Calculated properties

At the HSE06@PBE level, rhombohedral PdZnF₆ in #148 shows a calculated band gap of 3.8 eV.

According to vdW-DF-cx, hexagonal TiTaCu₂ in #187 has a calculated band gap of 0.0 eV.

At the WC level, monteponite (CdO) shows a calculated band gap of 0.0 eV. When it is measured, the optical gap is 2.1 eV (mostly optical gaps, may exceed electronic gap).

At the hybrid DFT (HSE06) level, hexagonal Li₃P in #194 (+1% biaxial strain in the (11-20) plane) shows a calculated band gap of 1.3 eV.

According to GW (G0W0 from PBE), beta-cristobalite SiO₂ in #122 has a calculated band gap of 9.0 eV. Measurements on SiO2 (phase not stated) find a band gap of 8.6 eV (bulk).

According to DFT (PBEsol), trigonal Li₂MgAg₃ in #164 has a calculated band gap of 0.0 eV.

According to DFT-LDA, CrB-type CaSi in Cmcm (at 6 GPa) has a calculated band gap of 0.0 eV.

According to DFT (PBEsol), trigonal TiSiC₂ in #156 (+1% uniaxial strain along [1-100]) (remark: doubtful: the k-points may have missed a band edge, or a crossing of bands) has a calculated band gap of 1.0 eV.